DFT results

1. alpha-quartz SiO2 (space group P3_221, trigonal), (Zr_Si + F_O) complex, charge 0, spin 1/2, about C1 symmetry, nucleus: O with 2 Si at 1.62 Å, 3.32 Å from the atom with the most spin: HSE06 (remark: this charge is never the stable one) a_iso(¹⁷O) -10.1 MHz, ¹⁷O anisotropic HFCC A_aniso (A∥ = A_iso + 2A_aniso) -1.07 MHz, ¹⁷O NQCC -5.31 MHz, asymmetry of the EFG tensor 0.33, integrated spin magnetization in the atom's Voronoi volume 0.025 electrons, net s-electron spin within the atom's projector augmented-wave sphere 0.001 electrons
2. monoclinic ZrO2 (space group P21/c), Ti on Zr's site next to interstitial O, charge -1, spin 1/2, about C1 symmetry, nucleus: O with 2 O at 2.04 to 2.34 Å and 3 Zr at 2.13 to 2.32 Å, part of the defect and with the most spin: DD-PBE0 on HSE06 geometries (remark: this charge is never the stable one) a_iso(¹⁷O) -53.7 MHz, ¹⁷O anisotropic HFCC A_aniso (A∥ = A_iso + 2A_aniso) -93.8 MHz, ¹⁷O NQCC -8.30 MHz, integrated spin magnetization in the atom's Voronoi volume 0.580 electrons
3. ordered Hf0.5Zr0.5O2 (space group Pc, monoclinic), point defect S_O, polar orthorhombic phase, Hf and Zr in alternate (001) planes, charge +1, spin 1/2, on the O site with 2 Hf and 1 Zr at a mean 2.11 Å, about C1 symmetry, nucleus: O with 2 Zr at 2.05 to 2.14 Å and 1 Hf at 2.14 Å, 3.02 Å from the atom with the most spin: DD-PBE0 on HSE06 geometries (remark: this charge is never the stable one) a_iso(¹⁷O) -6.11 MHz, ¹⁷O anisotropic HFCC A_aniso (A∥ = A_iso + 2A_aniso) -3.05 MHz, ¹⁷O NQCC 2.11 MHz, integrated spin magnetization in the atom's Voronoi volume 0.018 electrons
4. baddeleyite-type HfO2, (Sn_Hf + Mg_Hf) complex, charge -1, spin 1/2, about C1 symmetry, nucleus: O with 2 Hf at 1.97 to 2.06 Å and 1 Mg at 2.01 Å, 2.77 Å from the atom with the most spin: DD-PBE0 on HSE06 geometries (remark: this charge is never the stable one) a_iso(¹⁷O) -4.21 MHz, ¹⁷O anisotropic HFCC A_aniso (A∥ = A_iso + 2A_aniso) -3.72 MHz, ¹⁷O NQCC 0.81 MHz, integrated spin magnetization in the atom's Voronoi volume 0.020 electrons
5. corundum (Al2O3), (Y_Al + Mg_Al) complex, charge +1, spin 1, about C1 symmetry, nucleus: O with 2 Al at 1.91 to 1.93 Å, 1 Mg at 2.00 Å, 1 Y at 2.12 Å and 1 O at 2.16 Å, 2.62 Å from the atom with the most spin: DD-PBE0 on HSE06 geometries a_iso(¹⁷O) -39.5 MHz, ¹⁷O anisotropic HFCC A_aniso (A∥ = A_iso + 2A_aniso) -25.2 MHz, ¹⁷O NQCC -4.84 MHz, integrated spin magnetization in the atom's Voronoi volume 0.304 electrons
6. rutile GeO2 (space group P42/mnm), Fe on Ge's site, charge 0, spin 1, about D2h symmetry, nucleus: O with 3 Ge at 1.87 to 1.93 Å, 4.31 Å from the atom with the most spin, mean of 2 alike: PBEsol on HSE06 geometries a_iso(¹⁷O) 0.28 MHz, ¹⁷O anisotropic HFCC A_aniso (A∥ = A_iso + 2A_aniso) 0.29 MHz, ¹⁷O NQCC 7.97 MHz, integrated spin magnetization in the atom's Voronoi volume -0.002 electrons
7. sinoite (Si2N2O), (N_O + B_Si) complex, charge 0, spin 1, about C1 symmetry, nucleus: O with 2 Si at 1.62 to 1.63 Å, 4.86 Å from the atom with the most spin: PBEsol on HSE06 geometries a_iso(¹⁷O) -2.91 MHz, ¹⁷O anisotropic HFCC A_aniso (A∥ = A_iso + 2A_aniso) -0.63 MHz, ¹⁷O NQCC -5.09 MHz, integrated spin magnetization in the atom's Voronoi volume 0.008 electrons
8. beta-Ga2O3 (space group C2/m, monoclinic), (Li_Ga + Fe_Ga) complex, charge -1, spin 2, on the Ga site with 4 O at a mean 1.84 Å and the Ga site with 6 O at a mean 2.00 Å, about C1 symmetry, nucleus: O with 1 Fe at 1.70 Å, 1 Ga at 2.03 Å and 1 Li at 2.09 Å, 1.7 Å from the atom with the most spin: DD-PBE0 on HSE06 geometries a_iso(¹⁷O) -8.98 MHz, ¹⁷O anisotropic HFCC A_aniso (A∥ = A_iso + 2A_aniso) 12.9 MHz, ¹⁷O NQCC -7.94 MHz, integrated spin magnetization in the atom's Voronoi volume 0.059 electrons
9. hexagonal La2O3 (space group P-3m1, trigonal), (O_i + O_i) complex, charge -1, spin 1/2, about C1 symmetry, nucleus: O with 4 La at 2.34 to 2.42 Å and 1 O at 2.49 Å, 2.49 Å from the atom with the most spin: PBEsol on HSE06 geometries (remark: this charge is never the stable one) a_iso(¹⁷O) -13.6 MHz, ¹⁷O anisotropic HFCC A_aniso (A∥ = A_iso + 2A_aniso) -20.1 MHz, ¹⁷O NQCC -0.95 MHz, integrated spin magnetization in the atom's Voronoi volume 0.126 electrons
10. zircon-type HfSiO4, (v_Si + Ti_Hf) complex, charge -1, spin 1/2, about C2v symmetry, nucleus: O with 1 O at 1.31 Å and 2 Hf at 2.14 to 2.81 Å, with the most spin, mean of 2 alike: r²SCAN on HSE06 geometries (remark: in a test radical the isotropic part was over 25% off the all-electron value) a_iso(¹⁷O) -65.5 MHz, ¹⁷O anisotropic HFCC A_aniso (A∥ = A_iso + 2A_aniso) -85.7 MHz
11. cubic Y2O3 (space group Ia-3, cubic), (Ge_Y + F_O) complex, charge -1, spin 1/2, on the Y site with 6 O at a mean 2.28 Å, about C1 symmetry, nucleus: O with 1 Ge at 1.92 Å and 3 Y at 2.26 to 2.42 Å, 1.92 Å from the atom with the most spin: HSE06 a_iso(¹⁷O) -4.34 MHz, ¹⁷O anisotropic HFCC A_aniso (A∥ = A_iso + 2A_aniso) -6.93 MHz, ¹⁷O NQCC -3.13 MHz, asymmetry of the EFG tensor 0.20, integrated spin magnetization in the atom's Voronoi volume 0.050 electrons, net s-electron spin within the atom's projector augmented-wave sphere 0.001 electrons
12. InGaZnO4 (space group P2/m), Co on Ga's site, Ga and Zn ordered in rows, charge -1, spin 3/2, about Cs symmetry, nucleus: O with 1 Ga at 1.85 Å, 2 Zn at 1.96 Å and 1 Co at 2.26 Å, 2.26 Å from the atom with the most spin: HSE06 a_iso(¹⁷O) -8.77 MHz, ¹⁷O anisotropic HFCC A_aniso (A∥ = A_iso + 2A_aniso) -2.56 MHz, ¹⁷O NQCC 3.54 MHz, asymmetry of the EFG tensor 0.71, integrated spin magnetization in the atom's Voronoi volume 0.030 electrons, net s-electron spin within the atom's projector augmented-wave sphere 0.003 electrons
13. bixbyite In2O3 (space group Ia-3, cubic), (Zn_In + N_O) complex, charge +3, spin 1/2, on the In site with 6 O at a mean 2.19 Å, about C1 symmetry, nucleus: O with 1 N at 1.33 Å and 2 In at 2.29 to 2.31 Å, 1.33 Å from the atom with the most spin, mean of 2 alike: HSE06 a_iso(¹⁷O) -17.0 MHz, ¹⁷O anisotropic HFCC A_aniso (A∥ = A_iso + 2A_aniso) -28.4 MHz, ¹⁷O NQCC -11.7 MHz, asymmetry of the EFG tensor 0.59, integrated spin magnetization in the atom's Voronoi volume 0.154 electrons, net s-electron spin within the atom's projector augmented-wave sphere 0.003 electrons
14. anatase TiO2 (space group I41/amd), Co on Ti's site, charge 0, spin 1/2, about C2v symmetry, nucleus: O with 1 Co at 1.92 Å and 2 Ti at 1.92 Å, 1.92 Å from the atom with the most spin: r²SCAN on HSE06 geometries (remark: a lower, rearranged state exists; in a test radical the isotropic part was over 25% off the all-electron value) a_iso(¹⁷O) 0.65 MHz, ¹⁷O anisotropic HFCC A_aniso (A∥ = A_iso + 2A_aniso) 0.69 MHz
15. MgO (space group Fm-3m), Na on Mg's site next to a vacancy of Mg, charge 0, spin 3/2, about Cs symmetry, nucleus: O with 6 Mg at 2.07 to 2.14 Å, 5.83 Å from the atom with the most spin: HSE06 a_iso(¹⁷O) -0.84 MHz, ¹⁷O anisotropic HFCC A_aniso (A∥ = A_iso + 2A_aniso) -1.97 MHz, ¹⁷O NQCC -0.78 MHz, asymmetry of the EFG tensor 0.55, integrated spin magnetization in the atom's Voronoi volume 0.032 electrons, net s-electron spin within the atom's projector augmented-wave sphere 0.001 electrons
16. rutile SnO2 (space group P42/mnm), Mo on Sn's site, charge 0, spin 1, about C2h symmetry, nucleus: O with 1 Mo at 2.01 Å and 2 Sn at 2.09 Å, 2.01 Å from the atom with the most spin, mean of 2 alike: PBEsol on HSE06 geometries (remark: not a gapped ground state in this method) a_iso(¹⁷O) -0.64 MHz, ¹⁷O anisotropic HFCC A_aniso (A∥ = A_iso + 2A_aniso) 1.45 MHz, ¹⁷O NQCC 3.87 MHz, integrated spin magnetization in the atom's Voronoi volume 0.012 electrons